Calculated properties

We ran rev-vdW-DF2 on the band of the O-H stretch of weakly hydrogen-bonded OH bonded to Si (one mode per cell) at the reacting site before the step Hf-O-H* + ZnEt2 → Hf-O-ZnEt* + C2H6 (earlier: HfCl4 binds at O-H and loses Cl as HCl, then H2O replaces the grafted group's Cl with OH, releasing HCl (three times)) on α-cristobalite SiO2(101) surface with 4.9 single silanol groups per nm² (1.6 nm² cell) (remark: not checked against measurements) and found that its IR band intensity per simulation cell (electric field along the surface normal) is 3.3 km/mol.